DFT results

the Ga8RhSc2 (113) surface (P4/mmm, tetragonal) was studied in r2SCAN, where its surface formation energy equals 1.06 J/m².
Within r²SCAN+rVV10, a (0001)-oriented surface of MgHfO3 (magnesium hafnate) (R3c, rhombohedral) (remark: may be polar) is found to have a surface formation energy of 2.16 J/m².
Within r2SCAN, Ga4PdHo (Cmcm, orthorhombic) is found to have a ΔHf of -0.61 eV atom⁻¹.
Within the study of adsorption in HSE06 (starting from r²SCAN's structures), the L12 AuCu3 (111) surface is found to have a S adsorption energy (HSE06) of -0.906 eV.